amorphous Ga-Zn oxide (Ga:Zn = 1:1), O atom (bonded to 1 Ga and 3 Zn at 1.83 to 2.31 Å), defect-free, quenched sample 3; LAK on r²SCAN geometries (remark: such values missed their lab check; a learned potential made the glass); quadrupole coupling C_Q of ¹⁷O: -3.59 MHz
non-crystalline In2O3, O atom (bonded to 4 In; 3.58 Å from the defect) at interstitial H (charge +1; as a hydroxyl; nearest metals In at 2.6 Å, In at 2.7 Å, In at 2.7 Å, In at 2.9 Å and In at 2.9 Å); HSE06 on r²SCAN geometries (remark: such values missed their lab check; a learned potential made the glass); quadrupole coupling C_Q of ¹⁷O: 1.35 MHz
amorphous Ga-Zn oxide (Ga:Zn = 5:1), O atom (bonded to 3 Ga at 1.82 to 2.11 Å), defect-free, quenched sample 5; r²SCAN with semicore states (remark: such values missed their lab check; a learned potential made the glass); quadrupole coupling C_Q of ¹⁷O: 3.47 MHz
amorphous In-Zn oxide (In:Zn = 5:1), O atom (bonded to 2 In and 2 Zn; 3.28 Å from the defect) at an O vacancy holding one H (charge +1; as H on metal; the missing O was bonded to 3 In; nearest metals In at 1.9 Å, In at 2.0 Å, In at 2.1 Å, Zn at 3.5 Å and In at 3.5 Å); LAK on r²SCAN geometries (remark: such values missed their lab check; a learned potential made the glass); quadrupole coupling C_Q of ¹⁷O: 1.94 MHz
non-crystalline In–Ga–Zn oxide with [In]:[Ga]:[Zn] = 2:3:1, O atom (bonded to 2 In and 1 Ga at 1.83 to 2.17 Å), defect-free, melt-quenched sample 7; LAK on r²SCAN geometries (remark: such values missed their lab check; a learned potential made the glass); quadrupole coupling C_Q of ¹⁷O: 5.01 MHz
amorphous In-Ga-Zn oxide (In:Ga:Zn = 3:2:1), O atom (bonded to 4 In at 2.13 to 2.28 Å), defect-free, quenched sample 3; r²SCAN with semicore states (remark: such values missed their lab check; a learned potential made the glass); quadrupole coupling C_Q of ¹⁷O: 1.80 MHz
amorphous In-Ga-Zn oxide (In:Ga:Zn = 1:4:1), O atom (bonded to 1 In, 1 Ga and 2 Zn at 1.82 to 2.24 Å), defect-free, quenched sample 6; LAK on r²SCAN geometries (remark: such values missed their lab check; a learned potential made the glass); quadrupole coupling C_Q of ¹⁷O: -1.89 MHz
amorphous indium zinc oxide with an atomic In:Zn ratio of 2:1, O atom (bonded to 2 In and 2 Zn; 3.99 Å from the defect) at an O vacancy with one H 3.3 Å away (charge -1; as H on metal; the missing O was bonded to 3 In and 1 Zn; the metals nearest to the vacant site are In at 1.8 Å, In at 1.9 Å, In at 2.0 Å, In at 3.4 Å and In at 3.5 Å); HSE06 on r²SCAN geometries (remark: such values missed their lab check; a learned potential made the glass; metals trap two of the electrons, and in HSE06 such forms are almost never as stable as charge +1); quadrupole coupling C_Q of ¹⁷O: 2.26 MHz
non-crystalline In–Ga–Zn oxide with [In]:[Ga]:[Zn] = 2:1:3, O atom (bonded to 1 In, 1 Ga and 2 Zn at 1.82 to 2.14 Å), defect-free, melt-quenched sample 5; r²SCAN with semicore states (remark: such values missed their lab check; a learned potential made the glass); quadrupole coupling C_Q of ¹⁷O: -1.86 MHz
non-crystalline In–Ga–Zn oxide with [In]:[Ga]:[Zn] = 1:3:2, O atom (bonded to 1 In, 1 Ga and 2 Zn; 3.04 Å from the defect) at an O vacancy (charge 0; the missing O was bonded to 2 Ga and 1 Zn; nearest metals Ga at 1.5 Å, Ga at 1.5 Å, Zn at 2.0 Å, Ga at 2.9 Å and Zn at 3.5 Å); DFT-r2SCAN (remark: such values missed their lab check; a learned potential made the glass); quadrupole coupling C_Q of ¹⁷O: -2.69 MHz; field-gradient asymmetry η: 0.78
amorphous indium gallium oxide with an atomic In:Ga ratio of 1:2, O atom (bonded to 3 In and 1 Ga; 3.24 Å from the defect) at an O vacancy holding one H (charge +1; as H on metal; the missing O was bonded to 1 In and 2 Ga; nearest metals Ga at 1.7 Å, In at 2.2 Å, Ga at 2.4 Å, In at 3.2 Å and Ga at 3.6 Å); LAK on r²SCAN geometries (remark: such values missed their lab check; a learned potential made the glass); quadrupole coupling C_Q of ¹⁷O: 2.77 MHz
non-crystalline In–Ga–Zn oxide with [In]:[Ga]:[Zn] = 2:1:2, O atom (bonded to 1 In and 3 Zn; 3.36 Å from the defect) at interstitial H (charge -1; as a hydroxyl; nearest metals Zn at 2.4 Å, Zn at 2.5 Å, In at 2.7 Å, In at 2.9 Å and In at 3.0 Å); HSE06 on r²SCAN geometries (remark: such values missed their lab check; a learned potential made the glass; it may ionize in a larger cell; metals trap two of the electrons, and in HSE06 such forms are almost never as stable as charge +1; includes a lasting rearrangement of the glass); quadrupole coupling C_Q of ¹⁷O: -3.08 MHz
amorphous In-Ga oxide (In:Ga = 2:1), O atom (bonded to 4 In; 3.61 Å from the defect) at an O vacancy holding one H (charge -1; as H on metal; the missing O was bonded to 1 In and 2 Ga; nearest metals In at 1.5 Å, Ga at 2.1 Å, Ga at 2.1 Å, In at 3.2 Å and Ga at 3.4 Å); LAK on r²SCAN geometries (remark: such values missed their lab check; a learned potential made the glass; the structure isn't a minimum in HSE06; it may ionize in a larger cell; metals trap two of the electrons, and in HSE06 such forms are almost never as stable as charge +1); quadrupole coupling C_Q of ¹⁷O: 1.33 MHz
amorphous indium gallium oxide with an atomic In:Ga ratio of 1:5, O atom (bonded to 3 Ga at 1.83 to 1.86 Å), defect-free, melt-quenched sample 8; r²SCAN with semicore states (remark: such values missed their lab check; a learned potential made the glass); quadrupole coupling C_Q of ¹⁷O: 5.06 MHz
amorphous In-Zn oxide (In:Zn = 1:5), O atom (bonded to 1 In and 3 Zn at 1.94 to 2.12 Å), defect-free, quenched sample 6; r²SCAN with semicore states (remark: such values missed their lab check; a learned potential made the glass); quadrupole coupling C_Q of ¹⁷O: 2.14 MHz
non-crystalline In–Ga–Zn oxide with [In]:[Ga]:[Zn] = 4:1:1, O atom (bonded to 3 In and 1 Zn; 3.05 Å from the defect) at an O vacancy with one H 4.1 Å away (charge -1; as H on metal; the missing O was bonded to 3 In and 1 Ga; the metals nearest to the vacant site are In at 1.6 Å, In at 1.7 Å, In at 2.5 Å, In at 3.3 Å and In at 3.4 Å); HSE06 on r²SCAN geometries (remark: such values missed their lab check; a learned potential made the glass; it may ionize in a larger cell; metals trap two of the electrons, and in HSE06 such forms are almost never as stable as charge +1); quadrupole coupling C_Q of ¹⁷O: -2.70 MHz
amorphous In-Zn oxide (In:Zn = 1:3), O atom (neighbours Zn at 1.95 Å (which has 4 O), In at 2.06 Å (5 O), In at 2.11 Å (6 O), Zn at 2.25 Å (4 O); 2.61 Å from the defect) at an O vacancy with one H 2.1 Å away (charge -1; as H on metal; the missing O was bonded to 2 In and 2 Zn; the metals nearest to the vacant site are Zn at 1.7 Å, In at 2.0 Å, Zn at 2.3 Å, In at 2.6 Å and Zn at 2.6 Å); HSE06 on r²SCAN geometries (remark: such values missed their lab check; a learned potential made the glass; it may ionize in a larger cell; metals trap two of the electrons, and in HSE06 such forms are almost never as stable as charge +1); quadrupole coupling C_Q of ¹⁷O: -2.22 MHz; field-gradient asymmetry η: 0.70
amorphous indium gallium oxide with an atomic In:Ga ratio of 1:1, O atom (bonded to 1 In and 2 Ga; 3.81 Å from the defect) at an O vacancy (charge +2; the missing O was bonded to 3 In and 1 Ga; nearest metals In at 2.0 Å, In at 2.1 Å, Ga at 2.3 Å, In at 2.5 Å and Ga at 3.3 Å); DFT-r2SCAN (remark: such values missed their lab check; a learned potential made the glass); quadrupole coupling C_Q of ¹⁷O: 4.60 MHz; field-gradient asymmetry η: 0.39
amorphous In-Ga-Zn oxide (In:Ga:Zn = 5:1:6), O atom (bonded to 4 Zn; 3.80 Å from the defect) at an O vacancy (charge +2; the missing O was bonded to 1 In, 1 Ga and 2 Zn; nearest metals Zn at 1.9 Å, Zn at 2.2 Å, Ga at 2.4 Å, In at 2.6 Å and Zn at 3.1 Å); HSE06 on r²SCAN geometries (remark: such values missed their lab check; a learned potential made the glass); quadrupole coupling C_Q of ¹⁷O: 1.58 MHz
amorphous In-Zn oxide (In:Zn = 1:1), O atom (bonded to 3 In and 1 Zn; 3.04 Å from the defect) at interstitial H (charge +1; as a hydroxyl; nearest metals In at 2.6 Å, In at 2.7 Å, In at 2.7 Å, In at 2.8 Å and In at 2.9 Å); LAK on r²SCAN geometries (remark: such values missed their lab check; a learned potential made the glass); quadrupole coupling C_Q of ¹⁷O: 4.00 MHz
non-crystalline In–Ga–Zn oxide with [In]:[Ga]:[Zn] = 1:2:1, O atom (bonded to 2 In, 1 Ga and 1 Zn at 1.85 to 2.39 Å), defect-free, melt-quenched sample 5; r²SCAN with semicore states (remark: such values missed their lab check; a learned potential made the glass); quadrupole coupling C_Q of ¹⁷O: 3.99 MHz
non-crystalline Ga2O3, O atom (bonded to 4 Ga; to 3 Ga without the defect; 2.36 Å from the defect) at interstitial H (charge -1; as H on metal; nearest metals Ga at 1.7 Å, Ga at 1.8 Å, Ga at 2.6 Å, Ga at 2.9 Å and Ga at 3.2 Å); LAK on r²SCAN geometries (remark: such values missed their lab check; a learned potential made the glass; usually not the lowest form at this charge); quadrupole coupling C_Q of ¹⁷O: 4.89 MHz
non-crystalline In–Ga–Zn oxide with [In]:[Ga]:[Zn] = 3:1:2, O atom (bonded to 3 In and 1 Zn; 3.09 Å from the defect) at interstitial H (charge +1; as a hydroxyl; nearest metals In at 2.4 Å, In at 2.4 Å, Ga at 2.4 Å, Zn at 2.6 Å and Zn at 3.2 Å); HSE06 on r²SCAN geometries (remark: such values missed their lab check; a learned potential made the glass); quadrupole coupling C_Q of ¹⁷O: -1.15 MHz
amorphous gallium zinc oxide with an atomic Ga:Zn ratio of 1:2, O atom (bonded to 1 Ga and 3 Zn at 1.87 to 2.06 Å) (the lower in coupling of 2 such), defect-free, melt-quenched sample 6; LAK on r²SCAN geometries (remark: such values missed their lab check; a learned potential made the glass); quadrupole coupling C_Q of ¹⁷O: -3.53 MHz